First-principles data

1. normal As–As bond in the vicinity of the In0.5Ga0.5As(001)/Al2O3 interface (In0.5Ga0.5As with As termination), 1.2 Å into the In0.5Ga0.5As from interface 1, the upper As-terminated (001) face of In0.5Ga0.5As against Al2O3, total charge 0, reaction: among the atoms of As-As + H2O, a step that breaks As-Al and O-H and forms As-H: HISS (remark: one path at one site in one model; a more direct path may be much lower; not checked against measurements) energy of the transition state relative to the neutral site alone and H2O in the gas 0.34 eV